Simulation summary

| Compound | Space group | System | Functional | Result |
|---|---|---|---|---|
| GaHf4Se8 | R-3m | - | r2SCAN+rVV10 | D(EF) 0.31 per eV per atom |
| monoclinic Ba2Au6GeSi | C2/m | - | r²SCAN | plasma energy 4.43 eV; root-mean-square Fermi velocity 7.47 ×10⁵ m/s; ρ0 × λ 19.7 ×10⁻¹⁶ Ω m²; minimum plasma frequency 4.36 eV; ħω_p (max) 4.46 eV; product of bulk resistivity and mean free path (ρ0λ) along the optimal axis 19.3 ×10⁻¹⁶ Ω m² |
| rhombohedral Sc4RuPd2Sn | R-3m | - | r²SCAN | absorption cross section per particle volume (C_abs/V) for a small sphere immersed in water, 400 to 700 nm 19 μm²/μm³; absorption cross section per particle volume (C_abs/V) for a small sphere immersed in water, 700 to 1350 nm 8.5 μm²/μm³ |
| tetragonal AgHg2InSe4 | I-42m | - | r2SCAN+rVV10 | interband ε2 at 3 eV 5.9; interband ε2 at 5 eV 8.6 |
| SrSn(AsO4)2 | C2/m | - | r²SCAN | bandgap pressure coefficient αP 61.8 meV/GPa; calculated bandgap volume deformation potential αV -3.25 eV; calculated rate of change of the minimum vertical gap with the natural logarithm of volume -2.88 eV; bulk modulus under hydrostatic loading 52.5 GPa |
| monoclinic Rb8Co3O8 | C2/m | - | r2SCAN+U | E_form -1.38 eV atom⁻¹ |
| tetragonal Y3Pd12Al | P4/mmm | - | r²SCAN | CIELAB lightness L* 77; CIE a* -1; b* -4; C* value in CIELAB color space 4 |
| tetragonal SrAgAu2Al | I-4m2 | - | r²SCAN | E_form -0.51 eV atom⁻¹ |
| orthorhombic Ca2Pd4Sn3 | Cmce | 119Sn Mössbauer spectrum | r²SCAN | average Mössbauer isomer shift (IS) referenced to CaSnO3 or SnO2 1.79 mm/s |
| monoclinic BaSr2Cr2O8 | C2 | - | r2SCAN+SOC | Cr orbital moment for magnetization along [201] -0.012 Bohr magnetons; Cr orbital moment for magnetization along the b axis -0.014 Bohr magnetons |
| cubic Sc3Ag3Sb4 | I-43d | - | r²SCAN | G 27.6 GPa; Young's modulus E 73.8 GPa; Poisson's ratio 0.34; mass density 6.96 g/cm3; bulk modulus under hydrostatic loading 77.0 GPa; A^U 0.03 |
| hexagonal Fe2Ni7 | P-62m | - | r²SCAN | single-crystal elastic constant C11 354 GPa; single-crystal elastic constant C12 161 GPa; single-crystal elastic constant C13 114 GPa; single-crystal elastic constant C33 386 GPa; single-crystal elastic constant C44 50.0 GPa |
| Sc2HfIr | Cmcm | - | r²SCAN | G 30.6 GPa; Young's modulus E 82.1 GPa; Poisson's ratio 0.34; mass density 9.12 g/cm3; bulk modulus under hydrostatic loading 85.6 GPa; A^U 2.0 |
| cubic Sc4MgRh | F-43m | - | r²SCAN | atomic volume 22.2 Å3/atom |
| orthorhombic RbKReH9 | Pnma | - | r2SCAN shifted to the HSE06 gap | refractive index for 589 nm light polarised parallel to the a-axis 1.72; index of refraction for b-polarized light (589 nm) 1.71; refractive index along the c axis at 589 nm 1.72 |
| triclinic K2VSeS2 | P-1 | - | r2SCAN+rVV10 | distance to the convex hull 5 meV/atom; cohesion energy 3.94 eV atom⁻¹; mass density 2.70 g/cm3 |
| tetragonal NiRhNbO6 | P42nm | - | r2SCAN+U | number of electrons in occupied 2p states per O atom 4.9; barycentre of the filled part of the O 2p band referenced to the valence band edge Ev -3.28 eV |
| cubic La5Ru3Zn2 | I213 | - | r²SCAN | number of electrons in occupied 3d states per Zn atom 9.9; EF-referenced center of mass of the occupied Zn 3d partial DOS -7.13 eV |
| tetragonal CuCd2InS4 | I-42m | - | HSE | calculated direct band gap 1.46 eV; calculated band gap including spin-orbit coupling 1.45 eV |
| RbCuThSe3 | Cmcm | - | r2SCAN+SOC | spin splitting ΔEVB 0.00 meV; spin-splitting coefficient αVB 0.00 eV Å; spin-splitting energy ΔE (CB) 0.00 meV; conduction band spin splitting parameter αc 0.00 eV Å |
| orthorhombic MgCuIn2 | Cmcm | - | r²SCAN | D(EF) 0.26 per eV per atom |
| La2MnRh4As3 | P-4m2 | - | r²SCAN | D(EF) 0.54 per eV per atom |
| tetragonal Pt6GaSn | P4/mmm | - | r²SCAN | avg. Bader charge (Pt) -0.37 e; avg. Bader charge (Ga) 1.00 e; avg. Bader charge (Sn) 1.24 e |
| rhombohedral Rb2K2HgAs2 | R-3m | - | r2SCAN+rVV10 | absolute value of eQV_zz/h at the potassium nucleus 4.25 MHz; highest nuclear quadrupole resonance frequency of potassium 2.13 MHz; As-site Vzz 14.6 ×10²¹ V/m²; As quadrupolar asymmetry parameter ηQ 0.00; absolute value of eQV_zz/h at the arsenic nucleus 110 MHz; highest nuclear quadrupole resonance frequency of arsenic 54.9 MHz |